crystal	space group	case	theory	result
BaInP	Pnma	neutral In-site vacancy	DFT (r2SCAN)	change of the net moment by a vacancy 0.00 μB
In$_6$Sn$_7$ (01$\bar{1}$8)	R$\bar{3}$m	-	RPBE	surface energy 0.23 J/m²
Mn$_2$Al	I4/mmm	-	DFT (r2SCAN)	energy of formation -0.19 eV per atom
ZnGa$_2$GeN$_4$	Pmn2$_1$	element: N	r2SCAN, with a core hole	mean N 1s binding energy with a core hole 395.78 eV; range of the N 1s binding energies over the sites 0.04 eV
Pd3Bi	Pmma	(100) surface	DFT (r2SCAN)	adsorption energy of whole H2S in r2SCAN -0.52 eV
RbNa$_5$Bi$_2$	P3m1	-	r2SCAN+rVV10	volume 34.0 Å³ per atom
Sb16Se21S3	P-1	Mn on Sb's site	r2SCAN+rVV10, against HSE06's band edges	defect's donor level, below the conduction-band bottom 1.29 eV; defect's acceptor level, above the valence-band top 0.44 eV; defect's deepest level, from the nearer band edge 0.44 eV
Rb2WO4	C2/m	-	DFT (r2SCAN)	energy of formation -2.36 eV per atom
ZnGeSbAs	Cc	-	r2SCAN+rVV10	bulk modulus 63 GPa
NiGeO3	R-3	-	DFT (r2SCAN)	net moment 0.00 μB per atom
Zr$_2$TiN$_3$	Immm	-	DFT (r2SCAN)	energy of formation -1.89 eV per atom
Zr$_3$SiO (130)	Cmcm	-	the study of adsorption in HSE06+D4 (starting from r2SCAN's structures)	adsorption energy of H by HSE06+D4 -1.50 eV